DFT results

Compound & Space group & System & Theory & Remark & Result \\
\hline
trigonal VMoBr$_6$ & P$\bar{3}$1m & - & RPBE & - & average DOS within approximately ±0.2 eV of the Fermi level 0.563 states/eV per atom; spin polarisation in the vicinity of the Fermi level 69.51 %; maximum spin magnetic moment on a single atom 1.755 μB \\
orthorhombic HfZrNbN$_3$ & Imm2 & - & r2SCAN & - & average DOS within approximately ±0.2 eV of the Fermi level 0.312 states/eV per atom \\
rhombohedral ordered Ga$_{0.5}$Al$_{0.5}$P$_{0.5}$Sb$_{0.5}$ & R3m & - & rSCAN & doubtful & average DOS within approximately ±0.2 eV of the Fermi level 0.016 states/eV per atom \\
monoclinic PtPd$_2$NiSi$_4$ & Pm & +1% uniaxial strain along [100] & PBE & - & average DOS within approximately ±0.2 eV of the Fermi level 0.281 states/eV per atom \\
monoclinic CoPt$_2$RuSi$_4$ & Pm & - & r2SCAN & - & average DOS within approximately ±0.2 eV of the Fermi level 0.175 states/eV per atom; spin polarisation in the vicinity of the Fermi level 20.80 %; maximum spin magnetic moment on a single atom 0.267 μB \\
rhombohedral Mn$_2$CoNiSb$_2$ & R3m & at 12 GPa & PBE & - & average DOS within approximately ±0.2 eV of the Fermi level 0.315 states/eV per atom; spin polarisation in the vicinity of the Fermi level 99.95 %; maximum spin magnetic moment on a single atom 3.183 μB \\
rhombohedral GeGa$_2$Te$_4$ & R$\bar{3}$m & at 4.5 GPa & r²SCAN+D3(BJ) & - & average DOS within approximately ±0.2 eV of the Fermi level 0.436 states/eV per atom \\
ThPd2H2 & P6/mmm & - & PBEsol & - & average DOS within approximately ±0.2 eV of the Fermi level 0.420 states/eV per atom \\
rhombohedral SbTe$_3$ & R3m & at 8 GPa & PBEsol & - & average DOS within approximately ±0.2 eV of the Fermi level 0.560 states/eV per atom; mean Fermi velocity ⟨v$_F$⟩ 9.176 10⁵ m/s \\
Li3In & Fm-3m & - & PBEsol & - & average DOS within approximately ±0.2 eV of the Fermi level 0.404 states/eV per atom; mean Fermi velocity ⟨v$_F$⟩ 8.373 10⁵ m/s \\
rhombohedral HfZr$_4$C$_2$N$_3$ & R$\bar{3}$m & +3.6% uniaxial strain along [0001] & PBE & - & average DOS within approximately ±0.2 eV of the Fermi level 0.267 states/eV per atom; strain energy E$_s$ 18.17 meV per atom; σ$_{uniaxial}$ (tensile > 0) 12.94 GPa \\
Nd2FeScO6 & P4/mmm & on the lattice of La2FeScO6 & PBEsol+U & - & average DOS within approximately ±0.2 eV of the Fermi level 0.549 states/eV per atom; spin polarisation in the vicinity of the Fermi level -32.79 % \\
Ti & P6/mmm & - & TPSS & - & average DOS within approximately ±0.2 eV of the Fermi level 0.888 states/eV per atom; mean Fermi velocity ⟨v$_F$⟩ 2.270 10⁵ m/s \\
tetragonal Au$_2$Cu$_2$InSn & I4mm & +1.12% shear strain between [110] and [001] & PBE+D3(BJ) & - & average DOS within approximately ±0.2 eV of the Fermi level 0.306 states/eV per atom \\
tetragonal CuZnO$_2$ & P$\bar{4}$m2 & - & WC & doubtful: a missing or small moment may come from starting with too little spin, or none & average DOS within approximately ±0.2 eV of the Fermi level 0.893 states/eV per atom; mean Fermi velocity ⟨v$_F$⟩ 1.672 10⁵ m/s; maximum spin magnetic moment on a single atom 0.000 μB \\
SnGe & Imm2 & +2.4% uniaxial strain along [010] & LAK & - & average DOS within approximately ±0.2 eV of the Fermi level 0.034 states/eV per atom \\
NbMoO4 & - & sheet & PBEsol & - & average DOS within approximately ±0.2 eV of the Fermi level 0.334 states/eV per atom \\
tetragonal TiWCo$_6$ & P4/mmm & +1.5% biaxial strain in the (001) plane & LDA & - & average DOS within approximately ±0.2 eV of the Fermi level 1.059 states/eV per atom \\
CoNiSi4 & R-3m & - & LDA & - & average DOS within approximately ±0.2 eV of the Fermi level 0.180 states/eV per atom \\
hexagonal MoTaTe$_4$ & P$\bar{6}$m2 & - & LDA+SOC & - & average DOS within approximately ±0.2 eV of the Fermi level 0.497 states/eV per atom \\
Pb3O2S & P-3m1 & - & r2SCAN & - & average DOS within approximately ±0.2 eV of the Fermi level 0.015 states/eV per atom \\
cubic AuAgZn$_2$ & Fm$\bar{3}$m & - & PBEsol+D3(BJ) & - & average DOS within approximately ±0.2 eV of the Fermi level 0.242 states/eV per atom; mean Fermi velocity ⟨v$_F$⟩ 14.29 10⁵ m/s \\
MnFeTe$_2$ & - & sheet & PW91 & - & average DOS within approximately ±0.2 eV of the Fermi level 0.614 states/eV per atom; spin polarisation in the vicinity of the Fermi level 53.97 %; maximum spin magnetic moment on a single atom 2.073 μB \\
monoclinic ordered Co$_2$Hf$_{0.5}$Zr$_{0.5}$Si$_2$ & C2/m & +2% biaxial strain in the (100) plane, other dimensions held & optB88-vdW & - & average DOS within approximately ±0.2 eV of the Fermi level 0.605 states/eV per atom \\
monoclinic PtNi$_3$Ge$_4$ & Pm & - & PBEsol & - & average DOS within approximately ±0.2 eV of the Fermi level 0.309 states/eV per atom \\
Ga3NAs2 & P3m1 & -1% uniaxial strain along [0001] & PBE & - & average DOS within approximately ±0.2 eV of the Fermi level 0.101 states/eV per atom; strain energy E$_s$ 0.957 meV per atom; σ$_{uniaxial}$ (tensile > 0) -1.464 GPa \\
monoclinic MnFe$_2$Pd$_3$ & P2/m & on the lattice of MnFe2Ni3 & PBE & - & average DOS within approximately ±0.2 eV of the Fermi level 0.824 states/eV per atom; spin polarisation in the vicinity of the Fermi level 3.47 %; maximum spin magnetic moment on a single atom 2.788 μB \\
rhombohedral Li$_2$Cd$_2$NAs & R3m & - & SCAN & - & average DOS within approximately ±0.2 eV of the Fermi level 0.082 states/eV per atom \\
rhombohedral Ag$_3$BO$_3$ & R32 & +1.2% uniaxial strain along [0001] & PBEsol & doubtful: the average over energy may be far from the value at the Fermi level itself, and can even change the other way & average DOS within approximately ±0.2 eV of the Fermi level 0.246 states/eV per atom \\
orthorhombic ScTaGa$_2$As$_2$ & F222 & - & LDA & - & average DOS within approximately ±0.2 eV of the Fermi level 0.388 states/eV per atom \\
hexagonal NbN & P6$_3$mc & - & r2SCAN & - & average DOS within approximately ±0.2 eV of the Fermi level 0.256 states/eV per atom; mean Fermi velocity ⟨v$_F$⟩ 3.190 10⁵ m/s \\
rocksalt HfN & Fm$\bar{3}$m & +0.75% biaxial strain in the (001) plane & PBE & - & average DOS within approximately ±0.2 eV of the Fermi level 0.319 states/eV per atom; mean Fermi velocity ⟨v$_F$⟩ 10.44 10⁵ m/s; strain energy E$_s$ 2.565 meV per atom; mean in-plane stress σ$_∥$ (positive = tensile) 4.575 GPa \\